Computed values

thermal ALD of Mo on Mo(110) from Mo((CH3)3CN)2Cl2, then chd, doses: 10 Pa for 2 s then 100 Pa for 10 s, with 5 s purges, chd: 1,3-cyclohexadiene by a mean-field microkinetic model on optB88-vdW//rev-vdW-DF2 (worse than guessing on published processes) (remark: this model missed its lab check; the model has no sink for the precursor's carbon, so any that stays limits growth; no growth of Mo, with solid C favoured; that may be false, as this functional puts deposition too far uphill) -> net Mo gain per ALD cycle at a substrate temperature of 100 °C 0.00 atoms/nm², net Mo gain per ALD cycle at a substrate temperature of 200 °C 0.00 atoms/nm², net Mo gain per ALD cycle at a substrate temperature of 300 °C 0.00 atoms/nm², net Mo gain per ALD cycle at a substrate temperature of 400 °C 0.00 atoms/nm²